BiTaO4 (No. 30); r2SCAN meta-GGA; hole polaron coupling constant (Froehlich alpha): 3.06; hole polaron stabilization energy: 197 meV; m_pol (holes): 2.9 m₀; mean energy of the longitudinal polar phonons: 62 meV